Computed values

Pd$_4$Ag$_3$ in I4/mmm, No. 139 | r2SCAN+D3(BJ)-ATM | density of states within about 0.2 eV of the Fermi level: 0.727 states/eV per atom
ScAgCuIn in F$\bar{4}$3m, No. 216 | PBEsol | density of states within about 0.2 eV of the Fermi level: 0.381 states/eV per atom | mean Fermi velocity: 5.987 10⁵ m/s | shear modulus (Hill average): 36.41 GPa | Young's modulus (Hill average): 97.92 GPa | elastic constant C11: 124.2 GPa | elastic constant C12: 95.45 GPa
ordered HfSe$_{1.5}$Te$_{0.5}$ in Pm, No. 6, isolated sheet, 1L | PBEsol | density of states within about 0.2 eV of the Fermi level: 0.136 states/eV per atom
PdAuSnSb in P3m1, (11-20) surface, 6.3 Å film | r2SCAN+SOC | density of states within about 0.2 eV of the Fermi level: 0.595 states/eV per atom
TaWMo$_3$(010) in Cm, No. 8, d$_{slab}$ = 4.5 Å | PBEsol | density of states within about 0.2 eV of the Fermi level: 1.115 states/eV per atom
ZrNbRu2 in Fm-3m, (110) surface, 4.5 Å film | vdW-DF-C09 | density of states within about 0.2 eV of the Fermi level: 0.870 states/eV per atom
YbCeSe3 in Cmcm | PBEsol (remark: doubtful) | density of states within about 0.2 eV of the Fermi level: 4.094 states/eV per atom
Nb$_2$Mo(001) in I4/mmm, No. 139, d$_{slab}$ = 19.4 Å | r²SCAN | density of states within about 0.2 eV of the Fermi level: 0.935 states/eV per atom